DFT results

| Crystal | Symmetry | Case | Method | Remark | ²⁷Al isotropic hyperfine coupling constant [MHz] | ²⁷Al anisotropic hyperfine constant b (A∥ = a + 2b) [MHz] |
|---|---|---|---|---|---|---|
| wurtzite AlN | P63mc | Ge on Al's site next to Ge on Al's site, charge -1, spin 1/2, about Cs symmetry, nucleus: Al with 4 N at 1.87 to 1.89 Å, 3.24 Å from the atom with the most spin, mean of 2 alike | DD-PBE0 on HSE06 geometries | this charge is never the stable one; the isotropic part lacks core polarization | 10.3 | 1.59 |